When the reaction Ru(tmm)(CO)3 → Ru(tmm)(CO)2* + CO (Ru(tmm)(CO)3 = tricarbonyl(trimethylenemethane)ruthenium) at a full inhibitor layer of (dimethylamino)dimethyl(3,3,3-trifluoropropyl)silane (bound by SiMe2(C2H4CF3)(NMe2) + H* → SiC5H10F3* + C2H7N; 0.7 per nm²) on SiOCH model surface of methylated a-SiO₂ (2.8 Si-CH₃/nm², 1.4 OH/nm²) (1.45 nm² surface unit cell, gas-phase pressure of 10 Pa) is calculated with transition-state theory on r2SCAN+rVV10 (remark: not checked against measurements; one patch of a glass that a learned potential made; the slab may have a lower form; with estimated vibrations), the log10 of the rate constant of desorption of the gaseous product in s⁻¹ (250 °C) is 12.5 and the log10 of the reaction probability per collision (250 °C) is -18.5.
When SiHI3 adsorbed on Si-terminated TaSi2(10-12) is calculated with r2SCAN+rVV10//rev-vdW-DF2 (remark: the same calculation in rev-vdW-DF2 missed its lab check on binding energies), the harmonic free energy of adsorption at 10 Pa (200 °C) is 0.68 eV, the harmonic free energy of adsorption at 10 Pa (300 °C) is 0.94 eV and the harmonic free energy of adsorption at 10 Pa (400 °C) is 1.21 eV.
When layered hexagonal (held flat) GaN with Mg on 12.5% of the cation sites and compensating vacancies on 4.17% of the N sites (stress-free, one quasi-random Ga42Mg6N46 cell) is calculated with LDA (remark: not checked against measurements), the energy relative to the wurtzite phase is 352.8 meV per formula unit.
We ran HSE06 on r2SCAN geometries on an In atom (bonded to 6 O; 3.58 Å from the defect) at an O vacancy (charge 0; the missing O was bonded to 2 In and 2 Zn; nearest metals In at 1.5 Å, Zn at 1.9 Å, In at 2.6 Å, Zn at 3.0 Å and Zn at 3.0 Å) in amorphous ternary oxide containing indium and zinc in a mole ratio of 1 to 2 (remark: such values missed their lab check, which had only other elements; a learned potential made the glass) and found that its quadrupole coupling C_Q of ¹¹⁵In is 129 MHz.
We ran ωB97M-V//PBE0-D3(BJ) on gaseous MoEt4 and found that its energy of the broken-symmetry singlet relative to the triplet is 38.3 kJ/mol.
When a C-on-Mg substitution in MgO in Fm-3m (C relaxes away from the ideal site, net defect charge +2, phonon scattering by carriers not included) is calculated with HSE06 (partly with r2SCAN force constants) + T-matrix and Boltzmann transport (remark: the same calculation in r2SCAN missed its lab check on dopants that give free carriers; the defect's scattering is probably a little low), the lattice thermal conductivity at 300 K (1e17 defects/cm³) is 54.8 W/(m K), the lattice thermal conductivity at 300 K (1e18 defects/cm³) is 54.5 W/(m K), the lattice thermal conductivity at 300 K (1e19 defects/cm³) is 51.5 W/(m K), the lattice thermal conductivity at 300 K (1e20 defects/cm³) is 36.4 W/(m K) and the lattice thermal conductivity at 300 K (1e21 defects/cm³) is 15.7 W/(m K).
When a Fe-on-Si substitution in 4H-SiC (4H polytype, charge -2, spin 2, on the hexagonal site of Si, about Cs symmetry, nucleus: Si with 4 C at 1.82 to 1.91 Å, 3.07 Å from the atom with the most spin, mean of 3 alike) is calculated with r2SCAN on HSE06 geometries (remark: sensitive to the k-mesh; the isotropic part lacks core polarization), the isotropic ²⁹Si hyperfine coupling a is -7.22 MHz and the axial ²⁹Si hyperfine coupling b (A∥ = a + 2b) is -0.51 MHz.
When the deposition of WSi₂(s) from W(CH₃)₆(g) and 2 SiH₄(g), releasing 4 H₂(g) and 6 CH₃(g) is calculated with ωB97M(2) with measured sublimation enthalpies and rev-vdW-DF2's formation energy of the solid (remark: the same calculation in ωB97M-V missed its lab check), the reaction enthalpy at 298 K is 5.55 eV.
We ran optB88-vdW//rev-vdW-DF2 on AlCl on Ni(111) (remark: the same calculation in rev-vdW-DF2 missed its lab check) and found that its adsorption energy (negative if bound) is -2.91 eV and its formation energy (against Al(s), HCl(g) and H2(g)) is -2.71 eV.
We ran transition-state theory on optB88-vdW//r2SCAN+rVV10 on the reaction Hacac → acac* + H* (by O-H scission, with the H going to the surface's N; Hacac = acetylacetone (enol)) on TiN(100) (clean surface) (1.16 nm² surface unit cell, gas-phase pressure of 10 Pa) (remark: r2SCAN+rVV10 missed its lab check on sticking probabilities; a structure isn't fully relaxed) and found that its Arrhenius activation energy of the reaction from the adsorbed state (250 °C) is 0.76 eV, its log10 of the rate constant of the reaction from the adsorbed state in s⁻¹ (250 °C) is 7.1, its log10 of the reverse rate constant in s⁻¹ (250 °C) is 10.4 and its log10 of the forward rate per site in s⁻¹, ignoring the reverse reaction (250 °C) is 4.4.
We ran HSE06 on a N monovacancy complexed with a Li-on-Ga substitution in alpha-GaN (total spin moment of 0 μB in the +1 charge state and 1 μB in the 0 charge state) (remark: one charge is never the lowest (negative U)) and found that its mass-weighted displacement ΔQ between the charge states (+1/0) is 4.08 amu^½ Å and its largest displacement of an atom between the charge states (+1/0) is 0.27 Å.
When the gas-phase dissociative electron attachment e⁻ + AlCl2(OPh) → AlCl2 + OPh⁻ is calculated with PBE0-D3(BJ)//ωB97X-D3(BJ) (remark: not checked against measurements), the thermochemical threshold energy at 0 K is 1.71 eV.
We ran RPBE on rescaled r2SCAN geometries on the W-O pair (W on Al's site and interstitial O) in Al in Fm-3m (108-site supercell) (remark: not checked against measurements; takes r2SCAN's k-mesh correction, which is too large for this functional; may not be converged with the k-mesh; only an order of magnitude, with no vibrational entropy) and found that its log10 of the equilibrium pairing constant (the pairs' concentration over the product of the lone atoms', all per host atom, in dilute solution at 100 °C) is 2.4 and its log10 of the equilibrium pairing constant (the pairs' concentration over the product of the lone atoms', all per host atom, in dilute solution at 400 °C) is 1.9.
We ran optB88-vdW//rev-vdW-DF2 on HMe-amd adsorbed on Ni/Si-terminated NiSi(111) (HMe-amd: N,N'-dimethylacetamidine) (remark: the same calculation in rev-vdW-DF2 missed its lab check on binding energies) and found that its harmonic free energy of adsorption at 10 Pa (200 °C) is -0.90 eV, its harmonic free energy of adsorption at 10 Pa (300 °C) is -0.59 eV and its harmonic free energy of adsorption at 10 Pa (400 °C) is -0.27 eV.
When H interstitial defect in amorphous InGaZnO₄ (average of 11 sites where the hydroxyl oxygen has 1 In and 2 Zn neighbors) is calculated with HSE06 (remark: a learned potential made the glass; not checked against measurements), the lowest single-hop barrier (charge +1, the proton moves to another O) is 0.77 eV.
When substitutional Sn at the Co site 3.8 Å below the Si-terminated CoSi₂(111) surface is calculated with rev-vdW-DF2 (remark: metastable, as a structure with a displaced host atom lies lower), the height of Sn above the clean surface's top atoms is -3.50 Å, the displacement of Sn from the lattice site is 0.28 Å, the distance from Sn to the nearest Si is 2.62 Å, the Bader charge of Sn is -0.19 e and the largest displacement of a host atom is 0.74 Å.
We ran PBE0-D3(BJ)//ωB97X-D3(BJ) on gaseous CF3CO (name: trifluoroacetyl radical) (remark: this method's mean absolute error is over its lab check's limit) and found that its adiabatic electron affinity is 1.37 eV.
We ran RPBE//rev-vdW-DF2 on the reaction Mo((CH3)3CN)* → Mo(CH3C(CH2)(CH3)N)* + H* on Si-terminated Mo3Si(110) (remark: this method puts whole depositions too far uphill) and found that its reaction energy (each species adsorbed separately) is 0.84 eV.
When the reaction O-H* + HfI4 → O-HfI3* + HI on amorphous MoO3 with 4.1 OH per nm² (a model of molybdenum's native oxide) (1.46 nm² cell, gas at 10 Pa) is calculated with transition-state theory on rev-vdW-DF2//r2SCAN+rVV10 (remark: this method missed its lab check on sticking probabilities; one patch of a glass that a learned potential made), the log10 of the reverse rate constant in s⁻¹ (250 °C) is 8.5 and the log10 of the reaction probability per collision (250 °C) is 0.0.
We ran optB88-vdW//rev-vdW-DF2 on cyclo[C(C(CH2)(CH3))CH(O)CHC(CH2)CHCH] adsorbed on Ru(0001) (remark: the same calculation in rev-vdW-DF2 missed its lab check) and found that its formation energy (against CH4(g), H2O(g) and H2(g)) is 7.25 eV.
When Mo on Re's site in Re in P63/mmc is calculated with r2SCAN, the Bader charge of Mo is 0.62 e, the magnetic moment of Mo is 0.0 μB, the relaxation volume is 1.1 Å³ and the shortest Mo-Re distance is 2.76 Å.
When C2H5 adsorbed on Si-terminated NbSi2(10-12) is calculated with rev-vdW-DF2 (remark: this method missed its lab check), the formation energy (against CH4(g) and H2(g)) is 0.52 eV.
When an O atom (bonded to C and Sn; one of 4 alike) of gaseous tetramethoxotin (Sn(OMe)4) (isolated molecule) is calculated with RPBE ΔSCF on r2SCAN+rVV10 geometries, the core-level O 1s binding energy (from the vacuum level, calibrated to one measured line) is 537.26 eV and the core-level O 1s binding-energy shift (relative to O bonded to 2 H in gaseous H2O) is -2.64 eV.
When a Zn atom (bonded to 4 O at 1.93 to 2.00 Å) in amorphous In-Ga-Zn-O (In:Ga:Zn = 1:1:4) (quenched, defect-free, sample ID 2) is calculated with HSE06 on r2SCAN geometries (remark: such values missed their lab check; a learned potential made the glass), the quadrupole coupling C_Q of ⁶⁷Zn is -7.1 MHz.
We ran binary-encounter-Bethe (BEB) theory on Hartree-Fock orbitals with an ωB97M-V threshold on gaseous CH3CF2 (name: 1,1-difluoroethyl radical) (remark: not checked against measurements) and found that its electron-impact ionization rate coefficient (Maxwellian electrons, kT = 2 eV) is 8.2e-17 m³/s, its electron-impact ionization rate coefficient (Maxwellian electrons, kT = 3 eV) is 6.2e-16 m³/s, its electron-impact ionization rate coefficient (Maxwellian electrons, kT = 5 eV) is 4.5e-15 m³/s and its electron-impact ionization rate coefficient (Maxwellian electrons, kT = 10 eV) is 2.9e-14 m³/s.
When an O atom (bonded to 1 Ga and 3 Zn; 2.71 Å from the defect) at interstitial H (charge -1; as a hydroxyl; nearest metals Zn at 2.3 Å, Zn at 2.4 Å, In at 2.5 Å, Ga at 2.6 Å and Ga at 2.8 Å) in amorphous In-Ga-Zn-O (In:Ga:Zn = 1:1:2) is calculated with r2SCAN (remark: such values missed their lab check; a learned potential made the glass; it may ionize in a larger cell; metals trap two of the electrons, and in HSE06 such forms are almost never as stable as charge +1), the quadrupole coupling C_Q of ¹⁷O is -2.94 MHz and the field-gradient asymmetry η is 0.50.
When the band of the antisymmetric Ru-C stretch of CH bonded to two C and Ru (mixed with the skeletal bend at CH bonded to two C and Ru; one mode per cell) at the reacting site after the step Si-H* + RuCp2 → Si-Ru(C5H5)* + CpH on H-terminated Si(100)-(2×1) (one H per dimer atom) (lateral cell size 1.2 nm²) is calculated with r2SCAN+rVV10 (remark: the product may have lower forms), the mean length of the stretching bonds is 2.200 Å, the Cartesian force constant between the bond's two atoms (along the bond) is 6.2 eV/Å² and the share of the named motion in the band is 67 %.
When gaseous NiI⁺ (triplet, cation of: nickel monoiodide) is calculated with ωB97M-V//ωB97X-D3(BJ) (remark: the singlet is spin-contaminated, so the true gap is probably about twice this; a ground state's spin is unsure), the electronic energy of the singlet relative to the triplet is 0.21 eV.
We ran DD-RSH-CAM on interstitial W in B-Ta₂O₅ and found that its distance from the W atom to its nearest neighbour, O (charge +6) is 1.80 Å, its distance from the W atom to its nearest neighbour, O (charge +5) is 1.81 Å, its distance from the W atom to its nearest neighbour, O (charge +4) is 1.91 Å, its distance from the W atom to its nearest neighbour, O (charge +3) is 2.03 Å, its distance from the W atom to its nearest neighbour, O (charge +2) is 1.98 Å and its distance from the W atom to its nearest neighbour, O (charge +1) is 2.04 Å.
When the reaction MoH2Cp2* → MoHCp2* + H* on Mo(110) precovered with 1.1 (Cp) per nm² (simulation cell of 1.75 nm² in the surface plane) is calculated with optB88-vdW//rev-vdW-DF2 (remark: the same calculation in rev-vdW-DF2 missed its lab check on clean surfaces' barriers; it may split as it lands; the barrier may be far too high, as the path may not begin at the reactant's lowest pose; only an estimate, as no saddle converged), the activation barrier from the adsorbed reactant is 0.34 eV.
We ran r2SCAN-D4/SMD//B3LYP-D4 on Si-Ge bond breaking by OH⁻(aq) in SiGe modeled as a Si(GeH₃)₃-GeH₃ cluster (3 added explicit waters, c(etchant) = 1 mol/L, along the associative path) (remark: this method missed its lab check; ωB97M-V's barriers for Ge and SiGe are far above those from measured etch rates) and found that its Gibbs energy barrier at 25 °C (largest rise from the reactants or any minimum reached first) is 63.7 kJ/mol and its log10 of the Eyring rate per bond in s⁻¹ (25 °C, 1 mol/L of etchant) is 1.6.
We ran ωB97M-V/SMD//B3LYP-D4 on the aqueous oxidation of the Si-Si bond of Si(SiH3)F2-SiH3 (a cluster model of silicon) by H2O2 with F⁻ (3 additional explicit water molecules, 1 M preassociated etchant, stepwise oxidation) (remark: this method missed its lab check; the change with temperature is unreliable) and found that its Gibbs energy barrier at 80 °C (largest rise from the reactants or any minimum reached first, even off the path) is 55.2 kJ/mol and its log10 of the Eyring rate per bond in s⁻¹ (80 °C, 1 mol/L of preassociated etchant) is 4.7.